First-principles data

With r2SCAN meta-GGA, we obtain for the recoil ejection of H from the surface of rearranged form of amorphous SiO2 with OH (kick along the outward normal to the H atom, which has 1 H-O bond to the surface and is outermost, 1.45 nm² cell at 0 K) (remark: a learned potential made the glass; on a coarse k-mesh that may miss the band edges) a computed pre-kick E_gap of the slab of 6.51 eV. With RPBE, we obtain for 6-atom Ni cluster on the Ta(110) surface (prior to any reaction with the substrate) (remark: the same calculation in r2SCAN+rVV10 missed its lab check) an energy of the heaped or upright form less the flat-lying form of 1.56 eV. Calculations on the reaction SiH3N(CH3)2* → SiH2N(CH3)2* + H* on Ni-terminated δ-Ni2Si(100) (axes b < a < c) precovered with 1.3 iPr-amd per nm² (1.57 nm² cell, iPr-amd: N,N'-diisopropylacetamidinate) with rev-vdW-DF2 (remark: this method missed its lab check on clean surfaces' barriers; the surface itself rearranges; the layer rearranges into a higher form than its reference, and a lower one may exist) yield an ETS − EIS, with the adsorbed reactant as initial state of 0.21 eV. Calculations on the reaction C5H7O2* + H2O → Hacac + OH* at a full inhibitor layer of acetylacetone (enol) (bound by Hacac → C5H7O2* + ½ H2; 2.7 per nm²) on bare Cu(111) (1.48 nm² cell, gas at 10 Pa) with transition-state theory on optB88-vdW//r²SCAN+rVV10 (remark: r2SCAN+rVV10 missed its lab check on layers' densities and losses; an upper limit; from a constrained structure, not a true saddle; includes a rearrangement of the surface; with estimated vibrations) yield a log10 of net reaction events per site per second at 150 °C, disregarding competing reactions of -1.7, a log10 of net reaction events per site per second at 250 °C, disregarding competing reactions of -0.2, a log10 of net reaction events per site per second at 350 °C, disregarding competing reactions of 0.7 and a log10 of net reaction events per site per second at 450 °C, disregarding competing reactions of 1.4. With r2SCAN meta-GGA, we obtain for Al on Si's site next to C on N's site in beta-Si3N4 (P63/m) (charge 0, on the N site with 3 Si at 1.73 Å) (remark: such values missed their lab check) an initial-state N 1s core-level binding energy shift relative to the pristine crystal for an atom 2.1 Å from the defect center of -1.05 eV, an initial-state N 1s core-level binding energy shift relative to the pristine crystal for an atom 2.2 Å from the defect center of 2.65 eV, an initial-state N 1s core-level binding energy shift relative to the pristine crystal for an atom 2.3 Å from the defect center of -1.00 eV, an initial-state Si 2p core-level binding-energy shift relative to the perfect crystal, averaged over 2 atoms 2.4 Å from the defect center of -0.21 eV, an initial-state N 1s core-level binding energy shift relative to the pristine crystal for an atom 2.5 Å from the defect center of -0.86 eV and an initial-state Si 2p core-level binding energy shift relative to the pristine crystal for an atom 2.7 Å from the defect center of 0.16 eV. With DD-PBE0 on HSE06 geometries, we obtain for Al on Si's site next to interstitial Fe in diamond cubic Si (Fd-3m) (charge +1, spin 2, about Cs symmetry, nucleus: Si with 4 Si at 2.36 to 2.40 Å and 1 Fe at 2.90 Å, 2.9 Å from the atom with the most spin, mean of 2 alike) (remark: the isotropic part lacks core polarization) an A_iso(²⁹Si) of -5.61 MHz and an axial component b of the ²⁹Si hyperfine tensor (A∥ = a + 2b) of -0.49 MHz. With ωB97X-D3(BJ), we obtain for the transition state of the gas-phase protolysis MoH2Cp2 + HI → MoHCp2I + H2 (singlet PES) a Mo-H distance (breaking bond) of 2.41 Å, a Mayer bond order (MBO) of the Mo–H bond being broken of 0.18, a H-I distance (breaking bond) of 2.63 Å, a Mayer bond order (MBO) of the H–I bond being broken of 0.04, a forming Mo–I bond length of 3.54 Å and a MBO of the forming Mo–I bond of 0.33. With r²SCAN-D4//ωB97X-D3(BJ), we obtain for an intermediate of the gas-phase ligand exchange NbBr5 + Al(CH3)2Cl → NbBr4Cl + Al(CH3)2Br (singlet, with both the old and the new bonds) (remark: not checked against measurements) a H − H(separated reactants) at 298 K of -81.0 kJ mol⁻¹. With HSE06 on r²SCAN geometries, we obtain for an In atom (bonded to 5 O at 2.01 to 2.20 Å) in amorphous In-Zn oxide (In:Zn = 5:1) (defect-free, quenched sample 1) (remark: such values missed their lab check, which had only other elements; a learned potential made the glass) a ¹¹⁵In C_Q of -202 MHz. Calculations on polar orthorhombic (Pca21) ZrO2 with La on 6.25% of the cation sites and compensating vacancies on 1.56% of the O sites, with the dopants filling adjacent cation planes in turn, normal to the polar phase's b axis (stress-free, Zr30La2O63 cell, uniform polarization reversal with the polar and spacer layers swapping roles) with r²SCAN+rVV10 yield a cell volume per cation at the saddle point of 34.57 Å^3 and a computed energy band gap (at the transition state) of 3.87 eV. With PBEsol ΔSCF on r²SCAN+rVV10 geometries, we obtain for an N atom (in C2H7InNO; bonded to 2 C and In, and to Ga of the surface) of the adsorbed product of the step O-In(NMe2)2* + H2O → O-In(NMe2)(OH)* + HNMe2 (earlier: In(NMe2)3 monomer binds at O-H and loses NMe2 as HNMe2) on a-InGaZnO₄ with OH coverage of 6.9 nm⁻² (coverage 0.86 × 10¹⁴ cm⁻²) (remark: its lab check passed, but had no case like this; one small patch, and a learned potential made the glass; the surface is metastable, as it has a lower form; the product may have lower forms) a N 1s core ionization energy (relative to the vacuum level of the surface with no adsorbate, calibrated using one experimental peak) of 403.91 eV. Calculations on a surface Ni atom (bonded to 4 Si, and to In of the adsorbate; level with the adsorbate-free surface's top heavy atom) beside reacted InCl3 (split into In (on Ni) and 3 × Cl (on Si)) on clean NiSi(010) (Pnma setting, b the shortest axis) (coverage 0.89 × 10¹⁴ cm⁻²) with r²SCAN ΔSCF on r²SCAN+rVV10 geometries (remark: its lab check passed, but had no case like this; the thin slab distorts; the surface is metastable, as it has a lower form; its calibration, in a metal, may not carry over; other products may be lower) yield an EB(Ni 2p3/2) (EF = 0, calibrated to one experimental line) of 853.20 eV. With HSE06 on r²SCAN geometries, we obtain for a Ga atom (bonded to 4 O; 3.18 Å from the defect) at interstitial H (charge -1; as H on metal; nearest metals Ga at 1.6 Å, In at 2.5 Å, Ga at 3.0 Å, Ga at 3.2 Å and Ga at 3.5 Å) in amorphous InGaO_x (In/Ga = 1/5) (remark: such values missed their lab check; a learned potential made the glass; usually not the lowest form at this charge) a ⁷¹Ga quadrupolar coupling constant C_Q of 12.4 MHz. With r²SCAN molecular dynamics, we obtain for the recoil ejection of F from the surface of Si0.5Ge0.5(100)-(2×1), with one H on each dimer atom, then modified (H replaced by F: 0.8 per nm²) (F coordinated to 1 Si of the surface and sitting 0.06 Å below the top atom, one run after a 6.773 eV kick straight out along the normal, lateral cell area 1.22 nm², 0 K) an atomic-sphere-projected spin magnetic moment of the fluorine at 6.77 fs into the trajectory of 0.00 Bohr magnetons, an atomic-sphere-projected spin magnetic moment of the fluorine at 14.83 fs into the trajectory of 0.00 Bohr magnetons, an atomic-sphere-projected spin magnetic moment of the fluorine at 23.83 fs into the trajectory of 0.00 Bohr magnetons, an atomic-sphere-projected spin magnetic moment of the fluorine at 35.83 fs into the trajectory of 0.42 Bohr magnetons, an atomic-sphere-projected spin magnetic moment of the fluorine at 49.33 fs into the trajectory of 0.47 Bohr magnetons and an atomic-sphere-projected spin magnetic moment of the fluorine at 64.33 fs into the trajectory of 0.51 Bohr magnetons. Calculations on indium monophosphide (F4̄3m) (under [110] uniaxial compressive stress) with r2SCAN meta-GGA (remark: past the first instability in r2SCAN) yield a strain energy at 21% compressive strain of 446.5 meV atom⁻¹ and a strain energy at 22% compressive strain of 478.5 meV atom⁻¹. With r²SCAN+rVV10, we obtain for wurtzite Al₀.₆₇Sc₀.₃₃N co-doped with Mg (2.08% of cation sites) and Hf (2.08% of cation sites) (zero stress, one Al₃₀Sc₁₆HfMgN₄₈ special quasirandom structure (SQS)) a mass density ρ of 3.576 g/cm³, an effective polar phonon frequency perpendicular to c of 609 cm^-1 and an effective polar phonon frequency for E ∥ c of 481 cm^-1.